DFT results

| formula | symmetry | case | functional | remark | result |
|---|---|---|---|---|---|
| Cu 6-atom cluster on dimerized Ge(100)-(2×1) carrying a single H on every dimer atom | - | lowest form found, unreacted with the surface | r2SCAN+rVV10 | this method missed its lab check; an atom lies within the surface; includes the cost of raising sunken adatoms to the surface; a larger cell may hold a lower, longer shape; rests on an intact structure that is metastable against reacting with the surface | per-atom dissociation energy of the supported cluster into isolated adatoms 0.87 eV; detachment energy of one atom to an isolated adatom 1.16 eV |
| sapphire (Al2O3) | - | Se_O, net spin 1 μB at charge +3 and 0 μB at charge +2, in a metastable form at charge +3 | r2SCAN | one charge is never the lowest (negative U); such values missed their lab check | full width at half maximum of the emission band at 0 K for electron capture at charge +3 0.70 eV |
| WO⁺ formation from gas-phase WOI (e⁻ + WOI → WO⁺ + I + 2e⁻) | - | - | CCSD(T)//ωB97X-D3(BJ) | not checked against measurements; some of this molecule's thresholds have a large triples correction | Eth (thermochemical, 0 K) 10.92 eV |
| dried amorphous SiO2 surface with strained, exposed Si and a free OH density of 1.4 nm⁻² | - | N atom (in C2H6N; bonded to 2 C, and to Si of the surface) of reacted ZrCp(NMe2)3 (split into C9H17N2Zr (on O) and C2H6N (on Si)), coverage 0.69 per nm² | PBEsol ΔSCF on r2SCAN+rVV10 geometries | not checked against measurements; one small patch, and a learned potential made the glass; the surface is metastable, as it has a lower form; other products may be lower | ΔEB(N 1s) vs. gas-phase CpZr[N(CH3)2]3 (N bonded to 2 C and Zr) 1.20 eV |
| V_O with added N near the a-Al2O3/a-InGaZnO4 interface | - | 0.6 Å into the amorphous Al2O3 from interface 1 | HSE06 | one site in one model; the glass itself may hold the carrier; includes a wider rearrangement of the stack; this method missed its lab check | ε(+2/0) − E_VBM, a-InGaZnO4 1.84 eV; ε(+2/-1) − E_VBM, a-InGaZnO4 1.77 eV |
| W(110)/a-SiO2/W(110) sandwich structure with 1.8 additional oxygen atoms per square nanometre | - | interface 2 | LAK | one small model of the interface; the same calculation in HSE06 failed its lab check | ΦBn = EC(oxide) − EF(metal) 2.33 eV |
| thermal atomic layer deposition of ruthenium from Ru(acac)2(CO)2 and O3 on the Ru(10-15) surface | - | doses: 10 Pa for 2 s then 100 Pa for 10 s, with 5 s purges, acac: acetylacetonate | a mean-field microkinetic model on RPBE//rev-vdW-DF2 (worse than guessing on published processes) | this model missed its lab check; every site acts as a step edge in the model; the precursor already loosens a ligand as it lands; the model has no sink for the precursor's carbon, so any that stays limits growth; saturation is unsure, as dense layers rebuild the surface; etching; that may be false, as this functional puts deposition too far uphill; the outcome rests on a by-product's vapour pressure, which is very unsure; etching may be this functional's error | net growth per cycle of ruthenium at a deposition temperature of 400 °C -22000 atoms/nm² |
| pair of neutral Au and Bi atoms in vacuum | - | lowest electronic state found, classical scattering by the repulsive part of the potential, by centre-of-mass energy | scalar-relativistic ωB97M-V | not checked against measurements | elastic momentum-transfer cross section Qm at 100 eV 6.25 Å²; elastic momentum-transfer cross section Qm at 300 eV 4.20 Å²; elastic momentum-transfer cross section Qm at 1000 eV 2.48 Å²; elastic momentum-transfer cross section Qm at 3000 eV 1.43 Å² |
| interstitial O near the interface of amorphous Al2O3 on amorphous InGa3Zn2O8 | - | 2.9 Å into the amorphous Al2O3 from interface 2, bonded to 2 O at charge +2, bonded to 3 Al at charge -2 | HSE06 | one site in one model | net spin magnetic moment in charge state -2 0.00 μ_B; shortest interatomic distance from the O atom to a bonded neighbour, Al, charge state -2 1.801 angstrom; IAO partial charge on O (charge state -2) -0.94 e |
| cleavage of CH2C(CH2)NC* into CH2CCH2* and CN* on δ-Ni2Si(100) terminated by Ni (axis convention b < a < c) | - | - | rev-vdW-DF2 | this method missed its lab check | activation energy from the adsorbed reactant 1.39 eV |
| pair of neutral Na and Sr atoms in vacuum | - | lowest electronic state found, relative to the separate atoms | scalar-relativistic PBE0 | not checked against measurements | energy relative to the separated atoms at R = 1.8 Å 6.358 eV; energy relative to the separated atoms at R = 2 Å 3.899 eV; energy relative to the separated atoms at R = 2.2 Å 2.558 eV; energy relative to the separated atoms at R = 2.4 Å 1.724 eV; energy relative to the separated atoms at R = 2.6 Å 1.017 eV; energy relative to the separated atoms at R = 2.8 Å 0.512 eV |
| Gd-doped wurtzite GaN with Gd on 25% of cation sites | - | stress-free, one quasi-random Ga36Gd12N48 cell, uniform polarization reversal through the layered hexagonal structure | HSE06 on r2SCAN+rVV10 geometries | not checked against measurements | transition-state energy for polarization switching, relative to the initial polar state 338.1 meV per formula unit |
| t-Hf0.5Zr0.5O2:Er (P42/nmc) with 6.25% Er on the cation sublattice and 1.56% charge-compensating V_O on the O sublattice | - | clamped to the polar phase's (111) plane at -2% biaxial strain, in its own lowest orientation, one quasi-random Hf15Zr15Er2O63 cell | r2SCAN+rVV10 | not checked against measurements; the tetragonal cell is distorted, and is tetragonal only on average | shortest cell edge in the pseudocubic setting 5.078 angstrom; intermediate pseudo-cubic cell parameter 5.081 angstrom; long-axis lattice parameter of the pseudocubic cell 5.193 angstrom |
| amorphous In-Ga-Zn oxide (In:Ga:Zn = 1:1:4) | - | O atom (bonded to 1 Ga and 2 Zn at 1.82 to 1.94 Å), defect-free, quenched sample 3 | r2SCAN | such values missed their lab check; a learned potential made the glass | ¹⁷O C_Q 4.06 MHz; quadrupolar asymmetry parameter ηQ 0.32 |
| amorphous InGaZnO4 of low density (5.53 g/cm³) | - | O atom (neighbours Ga at 1.90 Å (which has 4 O), Zn at 2.09 Å (4 O), In at 2.14 Å (4 O), In at 2.58 Å (6 O); 4.12 Å from the defect) at an O vacancy holding one H (charge 0; as H on metal; the missing O was bonded to 1 In, 1 Ga and 1 Zn; nearest metals Zn at 1.8 Å, In at 2.4 Å, Ga at 2.8 Å, In at 3.2 Å and Zn at 3.4 Å) | LAK on r2SCAN geometries | not checked against measurements; a learned potential made the glass; it may ionize in a larger cell; this form is never the stable one in HSE06 | isotropic hyperfine interaction constant of the ¹⁷O nucleus -69.6 MHz; principal ¹⁷O hyperfine coupling constant of smallest magnitude -60.7 MHz; ¹⁷O hyperfine tensor eigenvalue of second-largest magnitude -60.9 MHz; oxygen-17 principal hyperfine parameter A of largest magnitude -87.2 MHz |
| HfZrO4 | Pc | Cu on Hf's site, net spin 2 μB at charge -1 and 1 μB at charge -2 | r2SCAN | the host also self-traps holes; from an extrapolated curve; such barriers missed their lab check, and real ones can be far lower | classical hole capture barrier at charge -2 from the configuration coordinate diagram 0.07 eV |
| oxygen vacancy in amorphous In–Zn–O (In:Zn = 1:5) | - | 150-atom sample no. 5 | r2SCAN + transition-state theory | a learned potential made the glass; not checked against measurements | activation energy Ea for diffusion of the defect with charge +2 between 100 and 400 °C 1.27 eV; log10 of the pre-exponential factor of the diffusion coefficient in cm²/s, q = +2, from 100 to 400 °C -0.7 |
| SnS-structured monolayer SnSe | - | at +4% strain along the armchair axis with the other axis held, relaxed from a polar start | PBEsol with spin-orbit coupling | not checked against measurements | valence band maximum relative to the vacuum above (at 0.80 of the way from Γ to X) -4.366 eV; conduction band minimum at 0.84 of the way along Γ–Y relative to the top vacuum level -3.659 eV |
| C | #227 | C recoil, bonded to 4 C, 184-atom cell at 0 K, kicked about 3° off [100], 52° from pointing at a bonded neighbour, on a line that passes 0.2 Å from the C atom 3.5 Å ahead | r2SCAN molecular dynamics | - | max. KE of any other atom (E_PKA = 11.9 eV) 1.2 eV; max. KE of any other atom (E_PKA = 17.2 eV) 1.3 eV; max. KE of any other atom (E_PKA = 20.6 eV) 3.2 eV; max. KE of any other atom (E_PKA = 24.8 eV) 2.1 eV; max. KE of any other atom (E_PKA = 29.7 eV) 2.4 eV; max. KE of any other atom (E_PKA = 32.6 eV) 2.5 eV |
| reaction AlH(Cp)* → Al(Cp)* + H* on Al-terminated RuAl(100) | - | - | r2SCAN+rVV10//rev-vdW-DF2 | this method puts whole depositions too far uphill | ΔE_rxn (species adsorbed separately) 0.91 eV |
| the second transition state in the aqueous cleavage of the Si-Si bond of Si(SiH3)(NH2)(OH)-SiH3 (a cluster model of silicon with nitrogen) by OH⁻ | - | 3 further explicit waters, etchant at 1 mol/L, associative path; at this point: Si-Si breaks | B3LYP-D4/C-PCM | - | length of the Si–Si bond to the leaving group 3.042 angstrom; imaginary frequency magnitude 96 1/cm |
| gaseous CH2=CF | - | name: 1-fluorovinyl radical | ωB97M-V//ωB97X-D3(BJ) | - | adiabatic ionization energy 8.63 eV; AEA 1.58 eV |
| planar-constrained hexagonal h-AlN with 8.33% of the cations replaced by Sc | - | clamped to the wurtzite phase's (0001) plane at 0% biaxial strain, one quasi-random Al44Sc4N48 cell | r2SCAN+rVV10 | not checked against measurements | energy relative to the wurtzite film 379.1 meV per formula unit |
| N2OSi2 | #36 | Pd_Si | HSE06 | - | nearest-neighbour Pd–N distance, charge state -2 1.95 angstrom; distance of the Pd atom from the lattice site, charge -2 0.55 angstrom; nearest-neighbour Pd–O distance, charge state -3 2.02 angstrom; distance of the Pd atom from the lattice site, charge -3 0.72 angstrom; nearest-neighbour Pd–O distance, charge state -4 2.06 angstrom; distance of the Pd atom from the lattice site, charge -4 0.83 angstrom |
| Y single atom on defective free-standing 1H-MoS2 monolayer with a seven-atom vacancy (1 Mo + its 6 S neighbours) | - | where it lands, in a periodic sheet of 74 atoms | r2SCAN+rVV10 | - | ε_HOMO relative to E_vac on the atom's side -5.77 eV; LUMO level, with the atom-side vacuum level as zero -5.28 eV |
| M-phase (P21/c) HfO2 (001) film with 6 layers of metal ions and vacuum on both sides | - | 2×1 cell, bare, doped with 1 Si for Hf per 53 Å² cell, dopants in the outermost cation layer | r2SCAN+rVV10 | not checked against measurements; includes a lasting rearrangement of the host | Si solution energy E_sol (α-cristobalite as source, monoclinic HfO2 as by-product) -0.429 eV per Si; ΔE_vac(doped) − ΔE_vac(undoped) with ΔE_vac taken as dopant-side face minus far face 0.84 eV |
| pair of neutral B and Cd atoms in vacuum | - | lowest electronic state found, relative to the separate atoms | scalar-relativistic ωB97M-V | not checked against measurements | energy relative to the separated atoms at R = 1.5 Å 5.501 eV; energy relative to the separated atoms at R = 1.6 Å 3.553 eV; energy relative to the separated atoms at R = 1.8 Å 1.292 eV; energy relative to the separated atoms at R = 2 Å 0.278 eV; energy relative to the separated atoms at R = 2.2 Å -0.121 eV |
| initially clean Cu(100) after adsorption of 1.0 O atoms per nm² | - | reaction H2O(g) → O(surface) + H2(g), 1.01 nm² cell | r2SCAN+rVV10 | this method missed its lab check | mean differential reaction energy over the range from zero to this coverage 0.17 eV |
| aqueous reaction of OH⁻ and N(CH3)4⁺ with SiF3-NHSiH3 (a model cluster for Si3N4) that breaks the Si–N bond | - | 3 further explicit waters, etchant at 1 mol/L, its parts already together, associative path | ωB97M-V/SMD//B3LYP-D4 | this method missed its lab check; the change with temperature is unreliable; ωB97M-V's Si-N barriers are far below those from measured etch rates | effective activation Gibbs energy at 80 °C (maximum rise above the lowest preceding minimum, reactants included) 64.2 kJ/mol; log10 of the reaction rate per bond in 1/s from the Eyring equation at 80 °C with the preassociated etchant complex at 1 M 3.4 |
| amorphous Si42C10O64 cell representing H-free SiOC with 9 at.% C | - | one NO molecule, at one cell's lowest site, centred 3.12 Å from the nearest atom of the undisturbed glass, closest contact N to O 2.96 Å | r2SCAN on r2SCAN+rVV10 geometries | not checked against measurements; the glass is a bond-switching model; the search can miss sites where the gas takes an electron or reacts | solution energy E_sol (gas-phase reference, negative = bound) -0.13 eV |
| gas-phase oxidative insertion of Rh(Me-amd)(CO)2 into SiH4 to form RhH(Me-amd)(SiH3)(CO)2 | - | Me-amd: N,N'-dimethylacetamidinate | transition-state theory with Eckart tunneling on ωB97M-V//ωB97X-D3(BJ) | this method missed its lab check on rates; may be far slower at low pressure | log10 of the reaction efficiency k/k_coll at 100 °C in the high-pressure limit -10.8; log10 of the reaction efficiency k/k_coll at 200 °C in the high-pressure limit -9.5; log10 of the reaction efficiency k/k_coll at 300 °C in the high-pressure limit -8.6; log10 of the reaction efficiency k/k_coll at 400 °C in the high-pressure limit -8.0 |
| clean tungsten (110) surface | - | Mo(C6H6)2 adsorbed on a full inhibitor layer of butanethiol (bound by BuSH → C4H9* + S* + ½ H2; 2.7 per nm²), less one molecule per cell,, 1.48 nm² cell | transition-state theory on r2SCAN+rVV10 | not checked against measurements; a structure isn't fully relaxed; the inhibitors move aside, over an unknown barrier; with estimated vibrations | Arrhenius E_des for intact molecular desorption at 250 °C 2.88 eV; log10(A_des / s⁻¹) for molecular desorption at 250 °C 17.6; log10 of the rate constant for non-dissociative desorption in s⁻¹ at 150 °C -16.8; log10 of the rate constant for non-dissociative desorption in s⁻¹ at 250 °C -10.2; log10 of the rate constant for non-dissociative desorption in s⁻¹ at 350 °C -5.8 |